{"formula": "Co3Ga", "sg": "No. 71", "xc": "DFT (PBEsol)", "density [g/cm³]": 9.099, "mean distance to the nearest neighbour [Å]": 2.439, "lattice constant a [Å]": 2.885, "lattice constant b [Å]": 3.933, "lattice constant c [Å]": 7.928, "mean distance from the Co site to its 14 nearest neighbours [Å]": 2.607}
{"formula": "Ag2ZnS2", "sg": "No. 14", "xc": "DFT (PBEsol)", "density [g/cm³]": 6.218, "mean distance to the nearest neighbour [Å]": 2.292, "lattice constant a [Å]": 3.977, "lattice constant b [Å]": 7.508, "lattice constant c [Å]": 6.658, "β of the conventional cell [°]": 111.9}
{"formula": "IrSnSe4", "sg": "No. 10", "xc": "r²SCAN+D3(BJ)", "density [g/cm³]": 7.824, "mean distance to the nearest neighbour [Å]": 2.522, "lattice constant a [Å]": 5.273, "lattice constant b [Å]": 3.785, "lattice constant c [Å]": 6.665, "β of the conventional cell [°]": 90.79}
{"formula": "Pd2CuSb", "sg": "No. 71", "xc": "r2SCAN meta-GGA", "density [g/cm³]": 10.51, "mean distance to the nearest neighbour [Å]": 2.734, "lattice constant a [Å]": 4.490, "lattice constant b [Å]": 4.491, "lattice constant c [Å]": 6.240, "mean distance from the Sb site to its 12 nearest neighbours [Å]": 2.872}
{"formula": "Nb2MoS8", "sg": "No. 12", "xc": "r2SCAN meta-GGA", "density [g/cm³]": 3.195, "mean distance to the nearest neighbour [Å]": 2.304, "lattice constant a [Å]": 25.03, "lattice constant b [Å]": 4.666, "lattice constant c [Å]": 4.792, "β of the conventional cell [°]": 90.32}
{"formula": "Ge3Sc2Se2Te4", "sg": "No. 160", "xc": "r²SCAN+rVV10", "density [g/cm³]": 5.487, "mean distance to the nearest neighbour [Å]": 2.758, "lattice constant a [Å]": 3.990, "lattice constant c [Å]": 64.28, "mean distance from the Sc site to its 6 nearest neighbours [Å]": 2.909}
{"formula": "TiNb2Ru4Al", "sg": "No. 160", "case": "ordering with R3m symmetry, 50% of pairs unlike", "xc": "r2SCAN meta-GGA", "density [g/cm³]": 9.315, "mean distance to the nearest neighbour [Å]": 2.634}
{"formula": "SrLa2TiO6", "sg": "No. 148", "xc": "HSE06 hybrid DFT", "density [g/cm³]": 5.765, "mean distance to the nearest neighbour [Å]": 2.101, "lattice constant a [Å]": 6.025, "lattice constant c [Å]": 14.00, "mean distance from the Ti site to its 6 nearest neighbours [Å]": 1.976}
{"formula": "Mg5Pd3", "sg": "No. 65", "xc": "r2SCAN meta-GGA", "density [g/cm³]": 5.439, "mean distance to the nearest neighbour [Å]": 2.752, "lattice constant a [Å]": 6.785, "lattice constant b [Å]": 8.952, "lattice constant c [Å]": 4.431, "mean distance from the Pd site to its first shell of neighbours [Å]": 2.936}
{"formula": "MgNiSn2O6", "sg": "No. 146", "case": "magnetic moments reversed on every other (10-11) plane", "xc": "r2SCAN meta-GGA", "density [g/cm³]": 6.180, "mean distance to the nearest neighbour [Å]": 2.037}
{"formula": "CS2", "sg": "No. 62", "xc": "HSE06+D3", "density [g/cm³]": 1.417, "mean distance to the nearest neighbour [Å]": 1.542, "lattice constant a [Å]": 8.958, "lattice constant b [Å]": 6.862, "lattice constant c [Å]": 5.807, "mean distance from the S site to its first shell of neighbours [Å]": 1.542, "expt.": "CS2 (phase not stated): density = 1.5539 g/cm³ (157.5 K)"}
{"formula": "CrTiTaC3", "sg": "Imm2", "xc": "r2SCAN meta-GGA", "density [g/cm³]": 8.552, "mean distance to the nearest neighbour [Å]": 2.155, "lattice constant a [Å]": 3.093, "lattice constant b [Å]": 4.368, "lattice constant c [Å]": 9.108, "mean distance from the Ti site to its 6 nearest neighbours [Å]": 2.170}